Computed values

## P at the (101̄3)[12̄10] symmetric tilt grain boundary of hcp Ru, one segregated atom for every 0.67 nm² of boundary
RPBE results
remark: only its sign in r2SCAN was checked against measurements
Rice-Wang change in work of separation per solute atom, solute left in its as-cleaved position (negative if embrittling): -1.50 eV

## Ca-substituted m-phase ZrO₂ (P21/c) with a Ca cation fraction of 6.25% and a compensating O-vacancy fraction of 3.12%, coherent with the (111) plane of the polar phase at +2% biaxial strain, in its own most stable orientation, one SQS supercell (Zr₃₀Ca₂O₆₂)
PBEsol results
remark: not checked against measurements
one third of the trace of the static dielectric tensor at fixed strain: 21.7
static relative permittivity perpendicular to the film plane, strain held fixed, long axis inclined about 55° and twofold axis about 55° to the normal, the normal within the obtuse monoclinic angle: 22.0
average ion-clamped dielectric constant ε_∞: 5.31
smallest principal component of the clamped static dielectric tensor: 18.7
intermediate principal static dielectric constant (strain-clamped): 22.7
maximum principal value of the clamped static dielectric tensor (constant strain): 23.7